formula, symmetry, case, theory, remark, result
indium gallium zinc oxide InGaZnO₄, No. 10, "(Vac_O + Li_Zn) complex, Ga and Zn ordered in rows, charge +1, on the O site with 1 Zn at 1.98 Å and 3 In at 2.15 to 2.17 Å, atom: Li with 4 O at 1.91 to 1.97 Å, part of the defect", r2SCAN ΔSCF, "such values missed their lab check, which had only other elements", "Li 1s XPS chemical shift vs. Li on the Zn site (q = -1) 0.60 eV; Li 1s BE shift due to initial-state effects, relative to the Li-on-Zn defect at q = -1 0.68 eV; core-hole screening contribution to the Li 1s binding-energy shift with respect to substitutional Li_Zn with charge -1 -0.08 eV"
diamond cubic Si, No. 227, "(Liᵢ + Sn_Si) complex, charge +1, atom: Li with 9 Si at 2.45 to 2.77 Å and 1 Sn at 2.78 Å, part of the defect", PBEsol ΔSCF on r2SCAN geometries, "such values missed their lab check, which had only other elements; one k-point can split like atoms by about 0.3 eV", ΔEB(Li 1s) relative to Li_i (q = +1) 0.00 eV
wurtzite ZnO, No. 186, "(Li_Zn + Al_Zn) complex, charge 0, atom: Li with 4 O at 1.94 to 2.10 Å, part of the defect", r2SCAN ΔSCF, "such values missed their lab check, which had only other elements", "Li 1s XPS chemical shift vs. Li on the Zn site (q = -1) 0.58 eV; Li 1s BE shift due to initial-state effects, relative to the Li-on-Zn defect at q = -1 0.55 eV; core-hole screening contribution to the Li 1s binding-energy shift with respect to substitutional Li_Zn with charge -1 0.03 eV"